DFT results

Within DFT-PBE, a (0 1 0) slab of Ge2Sb2Te5 [Cm] (12.0 Å film) (remark: doubtful: it includes the strain energy of another functional's geometry) is found to have a surface energy of 0.06 J m-2.

Within DFT-PBEsol, a neutral Se-on-Te antisite in NiTeSe [P3m1] (27-atom cell, from the pure elements) is found to have a ΔE_f of -0.03 eV.

Within DFT-PBEsol, a (11-20) slab of In4NPAs2 [R3m] (8.1 Å film) is found to have a surface energy of 0.41 J m-2.

Within DFT-PBE, a (111) surface slab of PtFe3 (about 8 Å thick) is found to have a magnetic moment of 2.14 μB/atom.

A neutral Cl-on-Ga antisite in a sheet of TiGaCl6 (32-atom cell, from the pure elements) was studied in DFT-r2SCAN (remark: doubtful: the cell isn't fully relaxed), where its ΔE_f equals 4.11 eV.

Si substituting for Al in GaAl2As3 [Immm] (25% Si) was studied in DFT (LDA), where its average DOS within approximately ±0.4 eV of the Fermi level equals 0.395 states/eV per atom.

Within DFT-PBEsol, Sb substituting for Si (site 5 of 5) in Si5Ge2Sn3 [Cm] (10% Sb) is found to have an average DOS within approximately ±0.4 eV of the Fermi level of 0.188 states/eV per atom.

Within revTPSS, InVO3 [R3c] is found to have an average DOS within approximately ±0.4 eV of the Fermi level of 0.398 states/eV per atom, a spin polarization near the Fermi level of 95.86 % and a maximum site-projected spin moment of 1.780 μB.

SnSiO4 [P-421m] was studied in HSE06+D3(BJ)-ATM, where its calculated E_g^dir equals 3.586 eV.

A neutral Ir monovacancy in Ru5Ir [R32] (24-atom cell) was studied in DFT-r2SCAN, where its average DOS within approximately ±0.4 eV of the Fermi level equals 0.895 states/eV per atom.

The (11-20) surface of Hf2Zr2N3 [R3m] (4.8 Å film) was studied in PET-MAD-S 1.6 (machine-learned potential), where its surface energy equals 2.44 J m-2.

A two-dimensional structure of MnNiCl2I2 [Cm] (1 layer) was studied in DFT (LDA) (remark: doubtful), where its WF equals 5.06 eV.